DFT results

1. ScSeS (space group P$\bar{1}$, #2): r2SCAN calculated E$_{g}$ (direct) 1.431 eV
2. ordered In$_{0.6}$Ga$_{0.4}$P$_{0.4}$As$_{0.6}$ (space group Cm, #8), (010) slab, 6.2-Å-thick slab: HSE06 calculated E$_{g}$ (direct) 1.416 eV